Formula; System; Method; Remark; Result
hydroxyl-terminated α-Al2O3(0001) at a bridging OH coverage of 15.3 nm⁻²; "Cl atom (in Cl2Si; bonded to Si; accepting an H bond from O; Cl-Si 2.23 Å) of the adsorbed product of the step O-H* + O-SiCl3* → (O)2SiCl2* + HCl (earlier: SiCl4 binds at O-H and loses Cl as HCl), coverage 0.73 × 10¹⁴ cm⁻²"; HSE06 ΔSCF on r2SCAN+rVV10 geometries; "its lab check passed, but had no case like this; the product may have lower forms"; Cl 2p3/2 binding energy (referenced to the vacuum level of the adsorbate-free surface, calibrated to one measured line) 202.59 eV
clean m-HfO2(001); "Cl atom (bonded to Hf, and to Hf of the surface; one of 2 alike) of intact adsorbed HfCl4, coverage 0.95 × 10¹⁴ cm⁻²"; PBEsol ΔSCF on r2SCAN+rVV10 geometries; "its lab check passed, but had no case like this; the surface is metastable, as it has a lower form; partly dissociated, with a bond stretched by over 18%; a bond of the surface opens"; Cl 2p3/2 binding energy (referenced to the vacuum level of the adsorbate-free surface, calibrated to one measured line) 204.24 eV
hydroxylated (0001) slab of hexagonal La2O3 (OH coverage: 10.0 nm⁻²); "Cl atom (bonded to La of the surface; accepting 4 H bonds from O; one of 2 alike) of reacted SiH2Cl2 (split into SiH2 (on O) and 2 × Cl (on La)), coverage 0.83 × 10¹⁴ cm⁻²"; HSE06 ΔSCF on r2SCAN+rVV10 geometries; "its lab check passed, but had no case like this; one of several forms of this termination; the surface is metastable, as it has a lower form; other products may be lower; a little less sure, as it converged slowly"; Cl 2p3/2 binding energy (referenced to the vacuum level of the adsorbate-free surface, calibrated to one measured line) 201.81 eV
Ru(0001)-(2×2) with 0.25 ML of O in hcp sites; "Cl atom (bonded to W, and to Ru of the surface; one of 2 alike) of intact adsorbed WCl5, coverage 0.99 × 10¹⁴ cm⁻²"; r2SCAN ΔSCF on r2SCAN+rVV10 geometries; its lab check passed, but had no case like this; Cl 2p3/2 binding energy (referenced to the Fermi level, calibrated to one measured line) 198.42 eV